Task: estimate the r²SCAN result for PdB (space group Pnma).
Answer: density 9.11 g/cm³, energy above competing phases 203 meV/atom, cohesive energy 5.15 eV/atom and states at Fermi level 0.33 per eV per atom